Calculated properties

Crystal  Symmetry  Functional  Result
LiMo6Cl13  P-1  hybrid DFT (HSE06)  calculated lowest direct bandgap 3.65 eV; calculated band gap including spin-orbit coupling 3.62 eV
tetragonal InTi2HfC  P4/mmm, No. 123  DFT (r2SCAN)  ratio of absorption cross-section to particle volume for a small sphere suspended in water at wavelengths of 400 to 700 nm 9.2 μm²/μm³; ratio of absorption cross-section to particle volume for a small sphere suspended in water at wavelengths of 700 to 1350 nm 5.3 μm²/μm³